We ran HSE06 on H interstitial near the Ge(001) interface with GeO2 (interface 1, 4.2 Å deep in Ge, 2 bonded Ge neighbours when charged +1, 1 when charged -1) (remark: one site in one model; a metastable level; this method missed its lab check) and found that its transition level above valence band of Ge (+1/0) is 0.38 eV, its transition level below conduction band of Ge (+1/0) is 0.29 eV, its transition level above valence band of amorphous GeO2 (+1/0) is 3.92 eV and its transition level below conduction band of amorphous GeO2 (+1/0) is 1.27 eV.